First-principles data

| Crystal | Symmetry | System | Functional | Remark | Result |
|---|---|---|---|---|---|
| HCOOH* → HCO* + OH* on CH2CHCHCH2-precovered Mo(110) (1.8 CH2CHCHCH2/nm²) | - | lateral cell area: 1.12 nm² | harmonic transition-state theory on rev-vdW-DF2 | this method missed its lab check on clean surfaces' barriers; the layer has a lower arrangement that the search missed | log10 k_fwd (s⁻¹) at 200 °C 11.6; log10 k_fwd (s⁻¹) at 300 °C 11.9; log10 k_fwd (s⁻¹) at 400 °C 12.2; log10 of the site-normalized backward rate constant in s⁻¹ at unit coverages, 300 °C -2.1 |
| amorphous In-Zn oxide (In:Zn = 1:2) | - | Zn atom (bonded to 4 O; 3.77 Å from the defect) at an O vacancy with two H 4.1 and 4.2 Å away (charge 0; as two H on metals; the missing O was bonded to 4 In; the metals nearest to the vacant site are In at 2.3 Å, In at 2.6 Å, In at 2.6 Å, In at 2.8 Å and Zn at 3.0 Å) | r2SCAN meta-GGA | not checked against measurements; a learned potential made the glass; with the core hole its sign may differ | Zn 1s binding energy shift without final-state effects, relative to the Zn average in the defect-free film -0.32 eV; Zn 1s binding energy shift in the initial-state approximation, relative to the same atom without the defect -0.02 eV |
| Al(N(CH3)2)F2/Al-terminated D0₂₃-ZrAl3(110) | - | - | optB88-vdW//rev-vdW-DF2 | the same calculation in rev-vdW-DF2 missed its lab check | adsorption energy, with more negative values meaning stronger binding -2.69 eV; formation energy w.r.t. Al(s) + CH4(g) + NH3(g) + HF(g) + H2(g) -4.02 eV |
| beta-gallium sesquioxide | C2/m | Ge-Mg pair (Ge_{Ga}–Mg_{Ga}), charge +1, spin 1/2, on the Ga site with 4 O at a mean 1.84 Å and the Ga site with 6 O at a mean 2.00 Å, about C1 symmetry, nucleus: Ga with 4 O at 1.82 to 1.91 Å, 3.25 Å from the atom with the most spin | HSE06 hybrid DFT | - | Voronoi spin population of the atom -0.004 electrons; spin-up minus spin-down s occupation in the atom's PAW sphere -0.002 electrons; l = 1 component of the spin population in the atom's PAW sphere -0.004 electrons; integrated d spin density inside the atomic PAW sphere 0.002 electrons |